DFT results

1. tetragonal ZnFeTi4 (P4/mmm, tetragonal): r2SCAN, from the optical spectrum free-carrier plasma energy 3.68 eV
2. orthorhombic Mo2BC (Cmcm, orthorhombic): r2SCAN formation energy per atom -0.27 eV/atom
3. orthorhombic Fe4Er2CaGe4 (Immm, orthorhombic): r2SCAN (remark: 4f moments left out) net spin moment 0.00 Bohr magnetons per atom
4. (01-18)-oriented rhombohedral AlZnAsS surface (R3m, rhombohedral): r2SCAN surface energy σ 0.71 J/m2
5. Ti2Al3 (P4/m): r2SCAN net spin moment 0.00 Bohr magnetons per atom
6. trigonal Zn2SrSb2 (P-3m1, trigonal): HSE06, intrinsic part, bands filled at 300 K spin-Hall conductivity (SHC) at the HSE06 level 2 ħ/e S/cm, SHC for spin along the spin-current direction (HSE06) 1 ħ/e S/cm
7. triclinic SrZnFeP2O8 (P-1, triclinic): r2SCAN+U mean free path at which the normalized cumulative κph reaches 0.5 at 300 K in r²SCAN+U BTE calculations 23.6 nm, r2SCAN+U BTE 4ph share of heat-carrying phonon scattering at T = 300 K 8.8 %
8. Ba3P2S8 (P-3m1): r2SCAN with the gap of HSE06, with independent particles imaginary refractive index k of the film at 193 nm 1.15, real part of the film's complex refractive index at 193 nm 2.76
9. orthorhombic V2NaO4 (Pmmn, orthorhombic): HSE06 calculated band-gap energy 0.99 eV
10. LiYS2 (R-3m): r2SCAN calculated band-gap energy 2.37 eV
11. LiLa3Ti2O9 (P21/c): r2SCANh calculated band-gap energy 4.44 eV
12. trigonal Ir2SrO6 (P-31m, trigonal): HSE06 calculated minimum direct band gap 1.37 eV
13. BN (Fmm2): r2SCAN+rVV10 formation energy per atom -1.41 eV/atom [lab value: BN (hexagonal, P63/mmc): formation enthalpy -60.7 kcal/mol (298 K, combustion calorimetry)]
14. tetragonal In6HgCs (P4/mmm, tetragonal): r2SCAN net spin moment 0.00 Bohr magnetons per atom
15. monoclinic Al2InP3 (Cc, monoclinic): r2SCANh ion-clamped dielectric constant 7.70, min. optical phonon freq. (Γ point) 74 1/cm, max. Gamma-point phonon frequency (incl. LO/TO splitting) 485 1/cm
16. cubic Mg3CaO4 (Pm-3m, cubic): r2SCAN largest eigenvalue of κ_lat (r2SCAN, phonon BTE, T = 300 K) 13.44 W m-1 K-1